DFT results

compound; space group; theory; remark; result
InAlAs2; R3m; r2SCAN and r2SCAN+rVV10; signs depend on the cell's orientation; "Pockels coefficient (r33) -2.64 pm/V; Pockels coefficient (r22) 1.34 pm/V; Pockels coefficient (r51) 0.64 pm/V; Pockels coefficient (r13) 0.42 pm/V"
ZnIO4H; No. 9; r2SCAN and r2SCAN+rVV10; signs depend on the cell's orientation; "Pockels coefficient (r42) 4.33 pm/V; Pockels coefficient (r31) -3.35 pm/V; Pockels coefficient (r23) 3.16 pm/V; Pockels coefficient (r13) 2.95 pm/V; Pockels coefficient (r33) 2.67 pm/V; Pockels coefficient (r21) -1.93 pm/V"
VLaN3; No. 1; r²SCAN; signs depend on the cell's orientation; "Pockels coefficient (r23) 0.88 pm/V; Pockels coefficient (r41) 0.27 pm/V; Pockels coefficient (r52) 0.26 pm/V; Pockels coefficient (r63) -0.06 pm/V; Pockels coefficient (r21) -0.06 pm/V; Pockels coefficient (r62) 0.05 pm/V"
InScBi2O6; No. 146; r²SCAN; signs depend on the cell's orientation; "Pockels coefficient (r33) 10.9 pm/V; Pockels coefficient (r13) 9.93 pm/V; Pockels coefficient (r51) 9.88 pm/V; Pockels coefficient (r22) 4.38 pm/V; Pockels coefficient (r11) -0.94 pm/V; Pockels coefficient (r41) -0.63 pm/V"
Ga2MgTe4; No. 121; r2SCAN and r2SCAN+rVV10; signs depend on the cell's orientation; "Pockels coefficient (r63) 3.81 pm/V; Pockels coefficient (r41) 3.37 pm/V"
Ba3GeO5; No. 215; r²SCAN; signs depend on the cell's orientation; Pockels coefficient (r41) -5.55 pm/V
CdSr2As2; No. 36; r2SCAN and r2SCAN+rVV10; signs depend on the cell's orientation; "Pockels coefficient (r33) 1.01 pm/V; Pockels coefficient (r13) 0.37 pm/V; Pockels coefficient (r42) -0.26 pm/V; Pockels coefficient (r23) 0.25 pm/V; Pockels coefficient (r51) -0.15 pm/V"
SnAg3F7; No. 8; r²SCAN; signs depend on the cell's orientation; "Pockels coefficient (r11) 2.72 pm/V; Pockels coefficient (r51) -1.92 pm/V; Pockels coefficient (r23) 1.46 pm/V; Pockels coefficient (r42) -1.34 pm/V; Pockels coefficient (r21) 0.97 pm/V; Pockels coefficient (r62) -0.91 pm/V"
Li2O2; P-62m; r²SCAN; signs depend on the cell's orientation; Pockels coefficient (r11) 0.50 pm/V
GaSe2; No. 1; r2SCAN and r2SCAN+rVV10; signs depend on the cell's orientation; "Pockels coefficient (r21) 4.22 pm/V; Pockels coefficient (r32) 4.06 pm/V; Pockels coefficient (r42) -3.40 pm/V; Pockels coefficient (r63) -3.26 pm/V; Pockels coefficient (r52) -2.78 pm/V; Pockels coefficient (r41) -1.81 pm/V"
SrLa2F8; Cm; r²SCAN; signs depend on the cell's orientation; "Pockels coefficient (r62) 0.11 pm/V; Pockels coefficient (r51) 0.09 pm/V; Pockels coefficient (r23) 0.07 pm/V; Pockels coefficient (r31) -0.03 pm/V"
AlMgLiF6; No. 150; r²SCAN; signs depend on the cell's orientation; "Pockels coefficient (r41) -0.08 pm/V; Pockels coefficient (r11) 0.01 pm/V"